Computed values

- AuNiV₂ (P4/mmm, No. 123), 197Au Mössbauer resonance: r²SCAN Au quadrupole splitting -1.21 mm/s, electric field gradient V_zz at Au -11.4 ×10²¹ V/m², Au quadrupolar asymmetry parameter η_Q 0.00
- VCuK₂S₄ (Fddd, No. 70): r2SCAN + SOC (remark: The undoped crystal's own electrons and holes change the coefficient by 10 μV/K or more up to 10¹⁸ per cm³ at 900 K, and the second set's often at heavier doping and lower temperature too. Those values hang on the gap, and on giving electrons and holes the same relaxation time. r2SCAN usually makes a gap too narrow. HSE06 gives these bands a gap of 2.29 eV) 600 K thermoelectric power (TEP) without doping 326 μV K⁻¹
- Zn2Al2S5 (P21), electrons: r2SCAN + SOC Seebeck coefficient α for a doping density of 1e+21/cm³ at room temperature -60 μV K⁻¹
- MgCaLiSiN₃ (C2/m, No. 12): r²SCAN e⁻ polaron eff. mass 2.2 m_0
- spinel MnLu₂Se₄: r2SCAN + SOC anisotropy constant K 0.017 MJ/m³
- Hf₂Ba₃O₇ (I4/mmm, No. 139), Hfᵢ, in the growth that favours it most: r2SCAN with HSE06 band edges E_form at the VBM (q = +2) -0.28 eV
- Bi₂Te₂Se(0001) on MgAl₂Se₄(0001): r2SCAN+rVV10 with HSE06 band edges (remark: this method missed its lab check) valence band offset ΔE_v (positive if lower in MgAl₂Se₄) -0.06 eV, conduction band offset ΔE_c (positive if lower in MgAl₂Se₄) -1.77 eV
- GaMnB (Cmmm, No. 65): r²SCAN (remark: With all its spins parallel, the crystal lies 8.3 meV per spin above this order in r2SCAN, which is far less than in the model. So its spins don't follow the model, and none of these values can be relied on) highest magnon speed 25 km s⁻¹, minimum spin-wave velocity 8.7 km s⁻¹
- MgHf2O5 (Cmcm), Nb on Hf's site: r2SCAN with HSE06 band edges emission FWHM at room temperature for hole capture in charge state 0 0.72 eV
- La₅O₂NS₄ (C2/m, No. 12), S_N: r2SCAN with HSE06 band edges (remark: further charges may be stable) (+/0) defect level above the top of the valence band 2.23 eV, (+/0) defect level below the bottom of the conduction band 0.04 eV
- lutetium metaphosphate (LuP₃O₉) (Cc, No. 9): r²SCAN root-mean-square displacement of Lu along one axis at 298 K 0.084 Å, root-mean-square displacement of P along one axis at 298 K 0.087 Å, root-mean-square displacement of O along one axis at 298 K 0.123 Å
- 1L-BiOCl in contact with palladium ditelluride: r2SCAN+rVV10 with HSE06 band edges (remark: this method failed a lab check: a barrier's change between two contacts, against spectra) electron barrier height -0.005 eV